Simulation summary

With PBEsol, we obtain for a nanosheet of TaMoS₂Se₂ (uniaxially strained by +1% along a shortest lattice vector) a D(E) averaged from about 0.2 eV below to about 0.2 eV above E_F of 0.548 states/eV per atom, an elastic strain energy of 1.056 meV/atom and an in-plane uniaxial stress (+ tensile, − compressive) of 1.100 N/m.

With r2SCAN, we obtain for Co2NiIn (space group P4/mmm) a D(E) averaged from about 0.2 eV below to about 0.2 eV above E_F of 0.731 states/eV per atom, an average Fermi velocity of 2.691 10⁵ m/s, a spin polarization ratio near the Fermi energy of -42.70 % and a highest spin moment of any atom of 1.853 Bohr magnetons.

Calculations on La2Ag3AlSn4 (space group P-4m2) with HSE06 yield a D(E) averaged from about 0.2 eV below to about 0.2 eV above E_F of 0.179 states/eV per atom.

With LDA, we obtain for WPt₂S₄Se₂ (space group P3m1) a D(E) averaged from about 0.2 eV below to about 0.2 eV above E_F of 0.131 states/eV per atom.

Calculations on Re (rhenium) (space group P6₃/mmc) with PBEsol yield a D(E) averaged from about 0.2 eV below to about 0.2 eV above E_F of 0.706 states/eV per atom and an average Fermi velocity of 5.397 10⁵ m/s.

With SCAN, we obtain for VRe (space group Imma) (in the unit cell of VCr) a D(E) averaged from about 0.2 eV below to about 0.2 eV above E_F of 0.446 states/eV per atom and an average Fermi velocity of 7.023 10⁵ m/s.

With mTASK, we obtain for PbSi₃C₂Ge₂ (space group P-4m2) a D(E) averaged from about 0.2 eV below to about 0.2 eV above E_F of 0.146 states/eV per atom.

Calculations on SrPtGe₃ (space group I4mm) ((001)-plane biaxial strain: -4.5%, cell clamped out of plane) with rSCAN yield a D(E) averaged from about 0.2 eV below to about 0.2 eV above E_F of 0.269 states/eV per atom.

With HSE06, we obtain for SrAuBi (space group P-6m2) a D(E) averaged from about 0.2 eV below to about 0.2 eV above E_F of 0.168 states/eV per atom, an average Fermi velocity of 4.306 10⁵ m/s, a polycrystalline shear modulus in the Voigt-Reuss-Hill approximation of 20.17 GPa, a VRH-averaged elastic modulus E of 52.67 GPa, an elastic tensor component C11 of 104.6 GPa and an elastic tensor component C12 of 58.18 GPa.

With r2SCAN, we obtain for Pd₄Ag (space group R-3m) (+2% [11-20] uniaxial strain) (remark: doubtful: the average over energy may be far from the value at the Fermi level itself, and can even change the other way) a D(E) averaged from about 0.2 eV below to about 0.2 eV above E_F of 1.574 states/eV per atom.

Calculations on Co₄Ni₃Pt (space group P2/m) with PBEsol yield a D(E) averaged from about 0.2 eV below to about 0.2 eV above E_F of 1.130 states/eV per atom, a spin polarization ratio near the Fermi energy of -68.48 % and a highest spin moment of any atom of 1.752 Bohr magnetons.

With TM, we obtain for ZrTaNb (space group P3m1) (-3.6% isotropic strain within the (0001) plane) a D(E) averaged from about 0.2 eV below to about 0.2 eV above E_F of 1.288 states/eV per atom, an average Fermi velocity of 3.093 10⁵ m/s, an elastic strain energy of 38.15 meV/atom and a direction-averaged in-plane stress σ_ip (positive for tension) of -8.512 GPa.

With TM, we obtain for Cs2CuNiCl6 (space group P-3m1) a D(E) averaged from about 0.2 eV below to about 0.2 eV above E_F of 0.516 states/eV per atom, a spin polarization ratio near the Fermi energy of -99.73 % and a highest spin moment of any atom of 1.540 Bohr magnetons.

Calculations on bcc indium with SCAN yield a D(E) averaged from about 0.2 eV below to about 0.2 eV above E_F of 0.434 states/eV per atom and an average Fermi velocity of 15.74 10⁵ m/s.

With HSE06, we obtain for Sr₃Zn₄Si₂ (space group C2/m) (+2.25% isotropic strain within the (001) plane) a D(E) averaged from about 0.2 eV below to about 0.2 eV above E_F of 0.349 states/eV per atom.

Calculations on Mg2ZrCu (space group I4/mmm) with PBEsol yield a D(E) averaged from about 0.2 eV below to about 0.2 eV above E_F of 0.484 states/eV per atom.

Calculations on Rb₂NaZnF₆ (space group Fm-3m) with PBEsol yield a D(E) averaged from about 0.2 eV below to about 0.2 eV above E_F of 0.855 states/eV per atom, a polycrystalline shear modulus in the Voigt-Reuss-Hill approximation of 21.26 GPa, a VRH-averaged elastic modulus E of 54.76 GPa, an isotropic Poisson ratio (VRH) of 0.288, a longitudinal wave velocity of the polycrystalline aggregate of 4.155 km/s and an aggregate shear-wave velocity V_S of 2.268 km/s.

Calculations on MoAg (space group R-3m) with WC yield a D(E) averaged from about 0.2 eV below to about 0.2 eV above E_F of 0.767 states/eV per atom and an average Fermi velocity of 5.835 10⁵ m/s.

Calculations on RbKSc₂P₂O (space group I4mm) with vdW-DF-C09 yield a D(E) averaged from about 0.2 eV below to about 0.2 eV above E_F of 0.196 states/eV per atom.

Calculations on HfTaGe (space group P4/nmm) with M11-L yield a D(E) averaged from about 0.2 eV below to about 0.2 eV above E_F of 0.359 states/eV per atom.

With HSE06, we obtain for Ta5C3P2 (space group R-3m) (+3% uniaxial strain along [0001], other dimensions held) a D(E) averaged from about 0.2 eV below to about 0.2 eV above E_F of 0.224 states/eV per atom.

With BEEF-vdW, we obtain for Sc₄FeCo (space group P4/mmm) a D(E) averaged from about 0.2 eV below to about 0.2 eV above E_F of 0.601 states/eV per atom, a spin polarization ratio near the Fermi energy of 19.59 % and a highest spin moment of any atom of 0.896 Bohr magnetons.

Calculations on PdNb₂S₆ (space group C2/m) (-2% [010] uniaxial strain) with r2SCAN+rVV10 yield a D(E) averaged from about 0.2 eV below to about 0.2 eV above E_F of 0.162 states/eV per atom.

Calculations on CrRh3 (space group Pm-3m) (-1% biaxial strain in the (001) plane) with PBEsol yield a D(E) averaged from about 0.2 eV below to about 0.2 eV above E_F of 0.893 states/eV per atom, an average Fermi velocity of 5.001 10⁵ m/s, a spin polarization ratio near the Fermi energy of 39.20 %, a highest spin moment of any atom of 1.631 Bohr magnetons, a MAE per atom (> 0 for easy axis) of 0.005 meV/atom and a volumetric magnetocrystalline anisotropy K_mc (positive for easy axis, negative for easy plane) of 0.057 MJ/m³.